Within binary-encounter-Bethe (BEB) theory on Hartree-Fock orbitals with an ωB97M-V threshold, gaseous CFI (name: fluoroiodomethylene) (remark: not checked against measurements) is found to have a maximum total ionisation cross section by electron impact of 7.52 Å² and an electron impact energy at maximum σ_ion of 68 eV.

A Zn atom (bonded to 4 O at 1.93 to 2.02 Å) (the higher in coupling of 2 such) in amorphous InGaZnO₄ with a low mass density of 5.24 g cm⁻³ (defect-free, quenched sample 8) was studied in r2SCAN with semicore states (remark: such values missed their lab check; a learned potential made the glass), where its C_Q (e²qQ/h) of ⁶⁷Zn equals -18.2 MHz.

Within DD-RSH-CAM, a zinc-for-silicon substitution in 4H-SiC (on the 2b site with 4 C neighbours at a mean 1.89 Å) is found to have a shortest Zn–C bond length, q = -2 of 2.05 Å and a Δr(Zn) from the lattice site, q = -2 of 0.01 Å.

GaN (P63mc) with Ge on 2.78% of the N sites (1.2×10²¹ cm⁻³) (periodic array of neutral dopants, at the undoped r2SCAN lattice, no spin-orbit coupling) was studied in TASK on r2SCAN geometries (remark: not checked against measurements; the valence band edge is ill-defined), where its computed mean energy of the minority-spin Ge p level in the gap (above the valence band edge) equals 1.12 eV, its computed bottom of the minority-spin Ge p level in the gap (above the valence band edge) equals 0.77 eV, its computed top of the minority-spin Ge p level in the gap (above the valence band edge) equals 1.62 eV, its filling of the minority-spin Ge p level in the gap equals 67 % and its share on Ge of the minority-spin Ge p level in the gap equals 31 %.

Sc-doped Pbcn Hf₀.₅Zr₀.₅O₂ (6.25 cat.% Sc) with compensating O vacancies on 1.56% of O sites (clamped to the polar phase's (001) plane at -2% biaxial strain, in its own lowest orientation, one quasi-random Hf15Zr15Sc2O63 cell) was studied in PBEsol (remark: not checked against measurements), where its relative energy with respect to the ferroelectric Pca2_1 film equals 69.4 meV per formula unit.

The reaction [C4H10O3P]* + Ru(tmm)(CO)3 → [C4H10O3P]Ru(tmm)(CO)2* + CO (Ru(tmm)(CO)3 = tricarbonyl(trimethylenemethane)ruthenium) at a full inhibitor layer of butylphosphonic acid (bound by BuPO3H2 + OH* → PC4H10O3* + H2O; 1.4 per nm²), less one molecule per cell, on native oxide of tungsten, modeled as amorphous WO₃ with 4.1 OH per nm² (1.46 nm² cell, gas at 10 Pa) was studied in transition-state theory on r2SCAN+rVV10 (remark: not checked against measurements; an unconfirmed saddle; one patch of a glass that a learned potential made; with estimated vibrations), where its log10 of the prefactor of the reaction from the adsorbed state in s⁻¹ at 250 °C equals 13.0 and its log10(k/s⁻¹) from the adsorbed state at 250 °C equals -8.3.

the gas-phase reaction Al(CH3)3 + Si(OH)(NH2)3 → Al(OSi(NH2)3)(CH3)2 + CH4 (second reactant: a molecular model of a silanol on nitride; surface modeled: silicon nitride) was studied in CCSD(T)//ωB97X-D3(BJ) (remark: not checked against measurements), where its enthalpic barrier at 298 K from infinitely separated reactants along the singlet reaction path equals -29.5 kJ mol⁻¹.

Within r2SCAN+rVV10, a surface O atom (bonded to 3 Al; accepting an H bond from O; 2.9 Å below the adsorbate-free surface's top heavy atom) beside intact adsorbed SiH3Cl on amorphous Al₂O₃ bearing 7.2 OH groups per square nanometer (coverage 0.90 per nm²) (remark: one small patch, and a learned potential made the glass; the surface is metastable, as it has a lower form; a bond of the surface opens) is found to have a smallest bond length d(O–Al) of 1.78 Å, a distance from O to its farthest bonded Al neighbor of 1.93 Å and a H···A distance as acceptor A in O–H···A of 1.61 Å.